Calculated properties

Calculations on AlSiCN (P3m1) with hybrid DFT (HSE06) yield a calculated electronic band gap of 4.41 eV.
With DFT (r2SCAN), we obtain for the NiSmC2(102) surface (Amm2) (no spin) a surface energy γ of 1.54 J/m².
Calculations on Ir2Hf (Fm-3m) with DFT (r2SCAN) yield a bulk modulus K of 188 GPa.
With DFT (r2SCAN), we obtain for Zn2Pt3Ba (P6/mmm) a ΔE_f of -0.80 eV/atom.
With r²SCAN+U with the gap of HSE06, with independent particles, we obtain for orthorhombic TiLaO3 (Pnma) an imaginary refractive index k of the film at 248 nm of 0.08 and a thin-film refractive index (n) at λ = 248 nm of 2.43.
Calculations on Nb3MoO8 (Cm) with r²SCAN+U yield a bulk modulus K of 166 GPa.
Calculations on Al3TaTiHf2 (P6mm) with r²SCAN, harmonic yield a min ω_opt(Γ) (r2SCAN, < 0 if imaginary) of 109 1/cm, a highest Γ-point phonon frequency without LO-TO splitting (r2SCAN) of 475 1/cm, a lowest r2SCAN phonon frequency at zone-boundary points q = G/2 (negative if imaginary) of 81 1/cm, a largest imaginary phonon frequency (r2SCAN, given as negative, 0 if none) of 0 1/cm, a highest lattice vibrational frequency from the r2SCAN meta-GGA of 475 1/cm and a mean phonon wavenumber at the r²SCAN level of 211 1/cm.
Calculations on the BeThSi(10-12) surface (P63/mmc) with DFT (r2SCAN) yield an E_vac − E_F of 3.63 eV.
Calculations on AlTi2C MAX phase (P63/mmc) with DFT (r2SCAN) yield a cell volume per atom of 13.9 Å3/atom.
With r²SCAN+D4, we obtain for Sb4As2Te3 (C2) a bulk modulus K of 34 GPa.
With r²SCAN+U, we obtain for MoLaBa2O6 (C2/m) a maximum on-site magnetic moment of 0.52 Bohr magnetons, a μ_0M of 0.00 T and an energetic preference for ferromagnetism over the lowest-lying alternative ordering of -11 meV per magnetic atom.
Calculations on Ni5SiO8 (C2/m) (double counting: following, bands: r2scan, kelvin: 600, wavelength: 633) with r²SCAN+DMFT at 600 K with no U on the anions, paramagnetic, from the conductivity under 0.5 eV (remark: as a metal, which may be false) yield a DMFT plasma frequency from the optical conductivity below 0.5 eV of 1.10 eV.